Crystal; Symmetry; Case; Theory; Density of states within about 0.2 eV of the Fermi level [states/eV per atom]
tetragonal Ta4GeSi; P4/mcc; (101) slab, 5.9 Å thin film; r2SCAN+SOC; 0.818